Relaxed structures from a DFT study of anatase TiO2 with 1 Sc for Ti and 1 interstitial Li in 16 formula units; lowest arrangement found, stress-free

They can include metastable forms, forms that only their symmetry keeps from distorting, and reference structures, such as a clean host or a free molecule. Many lattices were held, and may come from another functional. Learned potentials proposed many of the starting structures, and made any amorphous part.

A crystal, started in the anatase structure (LiScTi15O32), loosely relaxed in PBEsol with the lattice free:
{"group": "Pmm2", "cell": {"a": 7.588, "b": 7.61, "c": 9.544}, "sites": [["Li", "1b", 0, 0.5, 0.2776], ["O", "1a", 0, 0, 0.527], ["O", "1a", 0, 0, 0.9687], ["O", "1b", 0, 0.5, 0.5211], ["O", "1b", 0, 0.5, 0.9521], ["O", "1c", 0.5, 0, 0.5411], ["O", "1c", 0.5, 0, 0.9628], ["O", "1d", 0.5, 0.5, 0.5408], ["O", "1d", 0.5, 0.5, 0.9558], ["O", "2e", 0.2536, 0, 0.2091], ["O", "2e", 0.2584, 0, 0.7969], ["O", "2f", 0.2364, 0.5, 0.2069], ["O", "2f", 0.2504, 0.5, 0.7895], ["O", "2g", 0, 0.2525, 0.2855], ["O", "2g", 0, 0.2602, 0.6962], ["O", "2h", 0.5, 0.2504, 0.7052], ["O", "2h", 0.5, 0.2575, 0.2875], ["O", "4i", 0.2523, 0.2477, 0.4532], ["O", "4i", 0.2533, 0.2514, 0.0408], ["Sc", "1a", 0, 0, 0.7477], ["Ti", "1b", 0, 0.5, 0.7432], ["Ti", "1c", 0.5, 0, 0.7514], ["Ti", "1d", 0.5, 0.5, 0.7464], ["Ti", "2e", 0.2494, 0, 0.9969], ["Ti", "2f", 0.2505, 0.5, 0.9957], ["Ti", "2g", 0, 0.2459, 0.497], ["Ti", "2h", 0.5, 0.2489, 0.5004], ["Ti", "4i", 0.255, 0.2451, 0.2464]]}

A crystal, started in the anatase structure (LiScTi15O32), loosely relaxed in PBEsol with the lattice free:
{"group": "Pm", "cell": {"a": 7.584, "b": 7.614, "c": 9.542, "beta": 90.09}, "sites": [["Li", "1b", 0.7515, 0.5, 0.7188], ["O", "1a", 0.0013, 0, 0.7927], ["O", "1a", 0.2491, 0, 0.0438], ["O", "1a", 0.2494, 0, 0.4583], ["O", "1a", 0.5001, 0, 0.2075], ["O", "1a", 0.5031, 0, 0.7828], ["O", "1a", 0.75, 0, 0.0431], ["O", "1a", 0.7514, 0, 0.4578], ["O", "1a", 0.9998, 0, 0.2087], ["O", "1b", 0.24, 0.5, 0.0507], ["O", "1b", 0.2475, 0.5, 0.4619], ["O", "1b", 0.4997, 0.5, 0.2227], ["O", "1b", 0.5141, 0.5, 0.7791], ["O", "1b", 0.7522, 0.5, 0.4687], ["O", "1b", 0.7573, 0.5, 0.0519], ["O", "1b", 0.9875, 0.5, 0.7923], ["O", "1b", 0.9992, 0.5, 0.2171], ["O", "2c", 0.0011, 0.2456, 0.5435], ["O", "2c", 0.0016, 0.2493, 0.958], ["O", "2c", 0.2491, 0.2488, 0.2937], ["O", "2c", 0.2498, 0.2542, 0.709], ["O", "2c", 0.4955, 0.2403, 0.9502], ["O", "2c", 0.5, 0.2456, 0.5395], ["O", "2c", 0.7509, 0.2491, 0.2939], ["O", "2c", 0.7522, 0.2524, 0.7074], ["Sc", "1b", 0.4981, 0.5, 0.0013], ["Ti", "1a", 0.001, 0, 0.0032], ["Ti", "1a", 0.2507, 0, 0.2519], ["Ti", "1a", 0.4992, 0, 0.9987], ["Ti", "1a", 0.7491, 0, 0.249], ["Ti", "1b", 0.2483, 0.5, 0.2531], ["Ti", "1b", 0.7457, 0.5, 0.2533], ["Ti", "1b", 0.9996, 0.5, 0.0067], ["Ti", "2c", 0.0059, 0.2456, 0.7517], ["Ti", "2c", 0.2505, 0.2503, 0.4977], ["Ti", "2c", 0.497, 0.2456, 0.7491], ["Ti", "2c", 0.7506, 0.2463, 0.4973]]}

A crystal, started in the anatase structure (LiScTi15O32), loosely relaxed in PBEsol with the lattice free:
{"group": "Pm", "cell": {"a": 7.59, "b": 7.607, "c": 9.55, "beta": 90.02}, "sites": [["Li", "1a", 0.4984, 0, 0.7663], ["O", "1a", 0.0007, 0, 0.4561], ["O", "1a", 0.0009, 0, 0.0413], ["O", "1a", 0.2502, 0, 0.2909], ["O", "1a", 0.26, 0, 0.7071], ["O", "1a", 0.4982, 0, 0.0366], ["O", "1a", 0.4998, 0, 0.4562], ["O", "1a", 0.7372, 0, 0.7165], ["O", "1a", 0.7497, 0, 0.2919], ["O", "1b", 0.0015, 0.5, 0.0373], ["O", "1b", 0.0081, 0.5, 0.4475], ["O", "1b", 0.2495, 0.5, 0.7057], ["O", "1b", 0.2497, 0.5, 0.2823], ["O", "1b", 0.4912, 0.5, 0.4483], ["O", "1b", 0.4972, 0.5, 0.0375], ["O", "1b", 0.7477, 0.5, 0.7198], ["O", "1b", 0.7493, 0.5, 0.2768], ["O", "2c", 0.0005, 0.2456, 0.7908], ["O", "2c", 0.0006, 0.2487, 0.2056], ["O", "2c", 0.2474, 0.2498, 0.5414], ["O", "2c", 0.249, 0.2512, 0.9557], ["O", "2c", 0.4979, 0.2453, 0.7916], ["O", "2c", 0.4989, 0.2482, 0.2053], ["O", "2c", 0.7498, 0.2501, 0.9597], ["O", "2c", 0.7545, 0.2406, 0.5497], ["Sc", "1b", 0.7499, 0.5, 0.4973], ["Ti", "1a", 0.248, 0, 0.4965], ["Ti", "1a", 0.5008, 0, 0.2481], ["Ti", "1a", 0.7509, 0, 0.5007], ["Ti", "1a", 0.9992, 0, 0.2478], ["Ti", "1b", 0.2487, 0.5, 0.4912], ["Ti", "1b", 0.5018, 0.5, 0.2481], ["Ti", "1b", 0.9987, 0.5, 0.2461], ["Ti", "2c", 0.2444, 0.256, 0.7478], ["Ti", "2c", 0.4993, 0.253, 0.0016], ["Ti", "2c", 0.7542, 0.2552, 0.7508], ["Ti", "2c", 0.9997, 0.2502, 0.0016]]}

A crystal, started in the anatase structure (LiScTi15O32), loosely relaxed in PBEsol with the lattice free:
{"group": "C2", "cell": {"a": 10.739, "b": 10.751, "c": 9.547, "beta": 90.0}, "sites": [["Li", "2b", 0, 0.0032, 0.5], ["O", "4c", 0.0003, 0.5007, 0.7937], ["O", "4c", 0.0004, 0.0029, 0.2081], ["O", "4c", 0.001, 0.7493, 0.7211], ["O", "4c", 0.0011, 0.2534, 0.2931], ["O", "4c", 0.121, 0.1233, 0.4578], ["O", "4c", 0.1219, 0.8864, 0.5494], ["O", "4c", 0.1243, 0.1275, 0.042], ["O", "4c", 0.1246, 0.3762, 0.958], ["O", "4c", 0.1254, 0.8776, 0.9615], ["O", "4c", 0.1263, 0.3752, 0.541], ["O", "4c", 0.1264, 0.6253, 0.0382], ["O", "4c", 0.133, 0.6243, 0.4499], ["O", "4c", 0.2478, 0.498, 0.2845], ["O", "4c", 0.2485, 0.2511, 0.7937], ["O", "4c", 0.249, 0.502, 0.7059], ["O", "4c", 0.2497, 0.2509, 0.2069], ["Sc", "2b", 0, 0.7462, 0.5], ["Ti", "2a", 0, 0.0028, 0], ["Ti", "2a", 0, 0.5024, 0], ["Ti", "2b", 0, 0.2568, 0.5], ["Ti", "4c", 0.1213, 0.8724, 0.755], ["Ti", "4c", 0.125, 0.3775, 0.7529], ["Ti", "4c", 0.1272, 0.1277, 0.2479], ["Ti", "4c", 0.1277, 0.6241, 0.2456], ["Ti", "4c", 0.2457, 0.5003, 0.495], ["Ti", "4c", 0.2499, 0.7521, 0.0009]]}

A crystal, started in the anatase structure (LiScTi15O32), relaxed in PBEsol with the lattice free:
{"group": "Pmm2", "cell": {"a": 7.589, "b": 7.616, "c": 9.528}, "sites": [["Li", "1b", 0, 0.5, 0.4717], ["O", "1a", 0, 0, 0.2168], ["O", "1a", 0, 0, 0.7939], ["O", "1b", 0, 0.5, 0.2291], ["O", "1b", 0, 0.5, 0.7785], ["O", "1c", 0.5, 0, 0.2071], ["O", "1c", 0.5, 0, 0.7931], ["O", "1d", 0.5, 0.5, 0.2057], ["O", "1d", 0.5, 0.5, 0.7819], ["O", "2e", 0.2501, 0, 0.9584], ["O", "2e", 0.2508, 0, 0.5413], ["O", "2f", 0.2399, 0.5, 0.5362], ["O", "2f", 0.2585, 0.5, 0.9498], ["O", "2g", 0, 0.2416, 0.0502], ["O", "2g", 0, 0.2514, 0.4621], ["O", "2h", 0.5, 0.2498, 0.0417], ["O", "2h", 0.5, 0.2534, 0.4596], ["O", "4i", 0.2521, 0.2463, 0.2936], ["O", "4i", 0.2531, 0.2482, 0.7066], ["Sc", "1b", 0, 0.5, 0.0013], ["Ti", "1a", 0, 0, 0.0035], ["Ti", "1c", 0.5, 0, 0.001], ["Ti", "1d", 0.5, 0.5, 0.9956], ["Ti", "2e", 0.2498, 0, 0.7526], ["Ti", "2f", 0.2499, 0.5, 0.749], ["Ti", "2g", 0, 0.2469, 0.25], ["Ti", "2h", 0.5, 0.2511, 0.2467], ["Ti", "4i", 0.255, 0.2449, 0.5008]]}

A crystal, started in the anatase structure (LiScTi15O32), relaxed in r2SCAN+rVV10 with the lattice free:
{"group": "Pmm2", "cell": {"a": 7.598, "b": 7.625, "c": 9.507}, "sites": [["Li", "1b", 0, 0.5, 0.4706], ["O", "1a", 0, 0, 0.2174], ["O", "1a", 0, 0, 0.7935], ["O", "1b", 0, 0.5, 0.2304], ["O", "1b", 0, 0.5, 0.7779], ["O", "1c", 0.5, 0, 0.2076], ["O", "1c", 0.5, 0, 0.7926], ["O", "1d", 0.5, 0.5, 0.2061], ["O", "1d", 0.5, 0.5, 0.7813], ["O", "2e", 0.2502, 0, 0.9589], ["O", "2e", 0.2511, 0, 0.5408], ["O", "2f", 0.2394, 0.5, 0.5357], ["O", "2f", 0.2586, 0.5, 0.9502], ["O", "2g", 0, 0.2415, 0.0499], ["O", "2g", 0, 0.2516, 0.4626], ["O", "2h", 0.5, 0.2497, 0.0413], ["O", "2h", 0.5, 0.2538, 0.4602], ["O", "4i", 0.2521, 0.2461, 0.2931], ["O", "4i", 0.2531, 0.2482, 0.707], ["Sc", "1b", 0, 0.5, 0.0016], ["Ti", "1a", 0, 0, 0.0035], ["Ti", "1c", 0.5, 0, 0.0011], ["Ti", "1d", 0.5, 0.5, 0.9953], ["Ti", "2e", 0.2499, 0, 0.7527], ["Ti", "2f", 0.2497, 0.5, 0.7489], ["Ti", "2g", 0, 0.2467, 0.2502], ["Ti", "2h", 0.5, 0.2512, 0.2467], ["Ti", "4i", 0.255, 0.2449, 0.5008]]}

A crystal, started in the anatase structure (LiScTi15O32), relaxed in LDA with the lattice free:
{"group": "Pmm2", "cell": {"a": 7.531, "b": 7.56, "c": 9.433}, "sites": [["Li", "1b", 0, 0.5, 0.4685], ["O", "1a", 0, 0, 0.2169], ["O", "1a", 0, 0, 0.7933], ["O", "1b", 0, 0.5, 0.2301], ["O", "1b", 0, 0.5, 0.7785], ["O", "1c", 0.5, 0, 0.2078], ["O", "1c", 0.5, 0, 0.7925], ["O", "1d", 0.5, 0.5, 0.2064], ["O", "1d", 0.5, 0.5, 0.7817], ["O", "2e", 0.2501, 0, 0.959], ["O", "2e", 0.2505, 0, 0.541], ["O", "2f", 0.2386, 0.5, 0.5357], ["O", "2f", 0.2583, 0.5, 0.9506], ["O", "2g", 0, 0.2419, 0.0495], ["O", "2g", 0, 0.2515, 0.4625], ["O", "2h", 0.5, 0.2498, 0.0412], ["O", "2h", 0.5, 0.2543, 0.46], ["O", "4i", 0.2519, 0.2459, 0.2931], ["O", "4i", 0.2534, 0.2484, 0.7072], ["Sc", "1b", 0, 0.5, 0.0016], ["Ti", "1a", 0, 0, 0.0032], ["Ti", "1c", 0.5, 0, 0.0011], ["Ti", "1d", 0.5, 0.5, 0.9959], ["Ti", "2e", 0.2499, 0, 0.7525], ["Ti", "2f", 0.2498, 0.5, 0.7492], ["Ti", "2g", 0, 0.2467, 0.2499], ["Ti", "2h", 0.5, 0.251, 0.247], ["Ti", "4i", 0.2546, 0.2452, 0.501]]}
